Calculated properties

1. Ni (nickel), (111) face, 4.0 Å slab: PBEsol average distance from each atom to its closest neighbor 2.405 angstrom, extent of the slab's atomic coordinates along the surface normal 1.946 angstrom, minimum distance between any two atoms 2.405 angstrom
2. NaAg$_4$Br$_5$ (100) [C2/m], 12.0 Å slab: PBE average distance from each atom to its closest neighbor 2.740 angstrom, extent of the slab's atomic coordinates along the surface normal 11.49 angstrom, minimum distance between any two atoms 2.633 angstrom
3. SrBr$_2$ (strontium dibromide) [Pnma], (100) face, 17.3 Å slab: PBE average distance from each atom to its closest neighbor 3.107 angstrom, extent of the slab's atomic coordinates along the surface normal 14.63 angstrom, minimum distance between any two atoms 3.042 angstrom
4. Al (aluminium), (001) face, 12.1 Å slab: PBE average distance from each atom to its closest neighbor 2.849 angstrom, extent of the slab's atomic coordinates along the surface normal 10.14 angstrom, minimum distance between any two atoms 2.833 angstrom
5. Al$_2$InGaTe$_3$Se (010) [Immm], 8.8 Å slab: r²SCAN average distance from each atom to its closest neighbor 2.841 angstrom, extent of the slab's atomic coordinates along the surface normal 6.256 angstrom, minimum distance between any two atoms 2.718 angstrom
6. Cu$_4$Al$_3$ (11-20) [R-3m], 5.4 Å slab: PBEsol average distance from each atom to its closest neighbor 2.473 angstrom, extent of the slab's atomic coordinates along the surface normal 4.320 angstrom, minimum distance between any two atoms 2.393 angstrom
7. TlAlPAs (11-20) [P3m1], 8.2 Å slab: PBEsol average distance from each atom to its closest neighbor 2.443 angstrom, extent of the slab's atomic coordinates along the surface normal 7.166 angstrom, minimum distance between any two atoms 2.334 angstrom
8. InGaSeTe [P3m1], free-standing 2D crystal, 2-layer slab: PBE+D3(BJ) average distance from each atom to its closest neighbor 2.643 angstrom, thickness between the outermost atoms 13.38 angstrom, average layer-to-layer distance 8.042 angstrom
9. AlAsN$_2$O (010) [Cc], 11.6 Å slab: PBEsol average distance from each atom to its closest neighbor 1.731 angstrom, extent of the slab's atomic coordinates along the surface normal 10.20 angstrom, minimum distance between any two atoms 1.662 angstrom
10. YPtBi [F-43m], (110) surface, 11.9 Å film: r²SCAN average distance from each atom to its closest neighbor 2.824 angstrom, extent of the slab's atomic coordinates along the surface normal 9.907 angstrom, minimum distance between any two atoms 2.693 angstrom
11. NbVO$_5$ (100) [Pmn2$_1$], 7.4 Å slab: PBE average distance from each atom to its closest neighbor 1.739 angstrom, extent of the slab's atomic coordinates along the surface normal 6.254 angstrom, minimum distance between any two atoms 1.612 angstrom
12. B1 lead monosulfide (110), 6.3 Å slab: PBEsol average distance from each atom to its closest neighbor 2.865 angstrom, extent of the slab's atomic coordinates along the surface normal 3.925 angstrom, minimum distance between any two atoms 2.865 angstrom